First-principles data

[HSE06] La2WN4 (Fddd), (010) surface, 10.6 Å film: theoretical band gap E_g = 2.2 eV